Simulation summary

According to DFT-HSE06, an interstitially incorporated O2 molecule in amorphous indium-gallium oxide (In:Ga molar ratio of 1:2) (at a site beside a void where it rests at charge 0 as a triplet O2 molecule, with O bonded to no metal, and O bonded to no metal) (remark: a learned potential made the glass; not checked against measurements, and a related check on crystals missed; one site in one model; includes a lasting rearrangement of the glass) has a trap depth E_c − E_t (-2/0) of 1.02 eV and a trap depth E_c − E_t (-2/-1) of 0.90 eV.
At the LDA + Kubo-Greenwood on PBEsol geometries level, randomly placed P atoms on Cu sites in Cu (space group Fm-3m) (5.8 per 100 lattice sites, atoms at rest, averaged over directions) (remark: not checked against measurements) shows a ρ_res of 32.0 uOhm cm and a specific residual resistivity of the defects ρ_0/c of 5.5 μΩ cm per % of sites.
At the r2SCAN + Landauer transport level, the fcc Cu(111) / melt-quenched TaN (≈ 5 Å) / fcc Cu(111) trilayer (the lowest in energy of 3 small samples, listed from the bottom up, close-packed rows parallel, the two leads aligned) (remark: this method missed its lab check on sharp joins of pure metals; a learned potential made the glass; the film has reacted with the leads) shows a resistance–area product (RA) of 2.07 fΩ m², a mean reflection coefficient for electrons of 69.8 % and an areal Landauer conductance of 0.3372 ×10¹⁵ S/m².
At the CCSD(T)//ωB97X-D3(BJ) level, the gas-phase dissociative electron attachment e⁻ + SeCl(SMe) → SeCl⁻ + SMe (remark: not checked against measurements) shows a thermochemical onset at 0 K of -0.02 eV.
According to scalar-relativistic CCSD(T), an isolated Ba⁰–Os⁰ atom pair (lowest electronic state found, relative to the separate atoms) (remark: not checked against measurements) has a pair potential V(r) at r = 0.45 Å of 6179.4 eV, a pair potential V(r) at r = 0.5 Å of 4455.5 eV, a pair potential V(r) at r = 0.6 Å of 2470.5 eV, a pair potential V(r) at r = 0.7 Å of 1424.3 eV, a pair potential V(r) at r = 0.8 Å of 850.2 eV and a pair potential V(r) at r = 0.9 Å of 527.2 eV.
According to r2SCAN-D4//ωB97X-D3(BJ), the gas-phase dissociation Al(vinyl)Cl → Al(vinyl) + Cl (remark: not checked against measurements) has a 0 K bond dissociation energy of 3.90 eV.
According to DFT-r2SCAN, an O atom (neighbours Ga at 1.88 Å (which has 3 O), Zn at 2.04 Å (4 O), Zn at 2.10 Å (4 O), Zn at 2.16 Å (5 O); 3.1 Å from the defect) at an O vacancy (charge +1; the missing O was bonded to 1 Ga and 2 Zn; nearest metals Zn at 1.7 Å, Ga at 1.7 Å, Zn at 2.3 Å, Zn at 2.6 Å and Ga at 3.3 Å) in amorphous In-Ga-Zn-O (In:Ga:Zn = 1:3:6) (remark: a learned potential made the glass; this form is never the stable one in HSE06) has a s-orbital spin population in the atom's PAW sphere of 0.004 electrons and an on-site p spin magnetisation within the PAW radius of 0.066 electrons.
According to r2SCAN+rVV10//rev-vdW-DF2, SiCl2F on the Si-terminated PtSi(011) surface (axes b < a < c) (remark: the same calculation in rev-vdW-DF2 missed its lab check) has a formation energy with HF(g), SiH4(g), HCl(g) and H2(g) as reference species of -4.17 eV.
At the HSE06-D3(BJ)//r2SCAN+rVV10 with a ωB97M-V cluster correction level, the reaction SiH3Cl(g) → SiH2Cl* + H* (dissociative adsorption) at the two atoms of one dimer (bare Ge and bare Ge) on otherwise H-covered Ge(001)-2×1 (2.56 nm² cell) (remark: r2SCAN+rVV10 missed its lab check on barriers) shows a surface reaction barrier from the adsorbed reactant, E_act of 0.68 eV, a transition-state energy relative to the separated reactants of 0.16 eV, an E_a,rev of 2.00 eV and an effective energy barrier (largest climb from any state to any later state on the path) of 0.68 eV.
At the r2SCAN-D4//ωB97X-D3(BJ) level, gaseous Mg(iPr-amd) (name: (N,N'-diisopropylacetamidinato)magnesium) (remark: not checked against measurements) shows a vertical ionization energy of 5.89 eV, an adiabatic ionization energy of 5.75 eV, an EA (vertical) of 0.26 eV, an adiabatic electron affinity of 0.41 eV and an anion vertical electron detachment energy (VEDE) of 0.51 eV.
According to TASK on r2SCAN geometries, crystalline germanium (Fd-3m) doped to 1.4×10²¹ cm⁻³ with substitutional silicon (3.12 atomic percent) (periodic array of neutral dopants, at the undoped r2SCAN lattice, no spin-orbit coupling, conduction band edge taken at L) (remark: not checked against measurements) has a scattering potential of the dopant for conduction electrons (product of cell volume and r.m.s. matrix element, wave vector change 1.11 Å⁻¹, 0.03 eV from the band edge) of 28 eV Å³.
At the PBEsol on r2SCAN+rVV10 geometries level, a short-circuited LaNiO3(001)/ZrO2(001)/LaNiO3(001) capacitor with a polar Pca2_1 film and LaO-terminated electrodes (8 cation planes thick, cubic perovskite LaNiO3 strained to fit the film, abrupt single-domain model, polarization counted from cubic fluorite) (remark: the same calculation in r2SCAN+rVV10 missed its lab check; the electrode is strained by up to 5.7%; an electrode reconstructed; includes any change in the interface's bonding) shows an electron barrier change ΔΦ_n upon polarization switching (away from the electrode minus toward it) of 0.28 eV.
According to PBE0-D3(BJ)/SMD//B3LYP-D4, Si-O bond breaking by HF2⁻(aq) in SiO2 modeled as a Si(OSiH3)2(OCH3)-OSiH3 cluster (3 further explicit waters, etchant at 1 mol/L, associative path) (remark: this method missed its lab check) has a ΔG(separated reactants → reactant complex) at 25 °C of 29.0 kJ mol⁻¹, a Gibbs free energy of the first transition state (Si-F bond formation) relative to the separated reactants at 25 °C of 63.4 kJ mol⁻¹, a ΔG_IM relative to the sum of the isolated reactants (adduct intermediate, T = 25 °C) of 38.4 kJ mol⁻¹, a Gibbs free energy of TS2 (Si–O bond cleavage with H transfer) relative to the separated reactants at 25 °C of 69.9 kJ mol⁻¹ and a G(product complex) − G(separated reactants) at 25 °C of 24.5 kJ mol⁻¹.
According to RPBE//r2SCAN+rVV10, the reaction NH2(surface) + 1/2 Cl2(g) → Cl(surface) + 1/2 N2(g) + H2(g) on AlN(0001) surface with 3/4 ML NH2 and 1/4 ML NH3 atop Al, after substitution of Cl for 9.0 NH2 per nm² (1.00 nm² cell) (remark: not checked against measurements; the polar slab has an unscreened field) has a cumulative average reaction energy up to this coverage, starting from zero of -0.75 eV.
At the CCSD(T)//ωB97X-D3(BJ) level, the removal of one chlorine atom from an isolated CClBr2 molecule to leave CBr2 (remark: not checked against measurements) shows a 0 K bond dissociation energy of 2.85 eV.
At the CCSD(T)//PBE0-D3(BJ) level, the gas-phase reaction GeH3(OEt) → GeH3 + OEt (remark: not checked against measurements) shows a DH_298 (bond dissociation enthalpy) of 370.0 kJ mol⁻¹.